Simulation summary

bare TiN(100), reaction MoF6 → MoF5* + F* at a full inhibitor layer of acetylacetone (enol) (bound by Hacac → C5H7O2* + ½ H2; 3.4 per nm²), 1.78 nm² cell, gas at 10 Pa / transition-state theory on rev-vdW-DF2//r2SCAN+rVV10 (remark: not checked against measurements; each molecule is taken to wait as the bound ion; from a constrained structure, not a true saddle; its electronic state is in doubt; the adsorbed precursor is ionized, so this holds only at about one per cell; the top may be a constrained point on the way into the layer; with estimated vibrations) / log10 of the rate constant of the reaction from the adsorbed state in s⁻¹ (400 °C): -2.7